| formula | symmetry | theory | remark | formation energy [eV per atom] |
|---|---|---|---|---|
| NiCu3Ru4P4 | P-43m, cubic | SevenNet-0 (machine-learned potential) | - | -0.34 |
| InAl5As3Sb3 | P3m1 | hybrid DFT (HSE06) | - | -0.38 |
| CaAg2SiSSe3 | Cm, monoclinic | r2SCAN+SOC | doubtful: it includes the strain energy of another functional's geometry | -0.83 |
| NiMoAs | P-62m, hexagonal | DFT-PBEsol | - | -0.27 |
| ZnSr2Te2F2 | P-4m2, tetragonal | DFT (LDA) | - | -2.53 |
| Ga2SbTe4 | I4/m, tetragonal | LAK | doubtful: it includes the strain energy of another functional's geometry | -0.16 |
| ordered Zr2In0.5Al0.5 | P-6m2, hexagonal | DFT (r2SCAN) | - | -0.37 |
| Al3FeMn | Cmcm, orthorhombic | AM05 | doubtful: it includes the strain energy of another functional's geometry | -0.28 |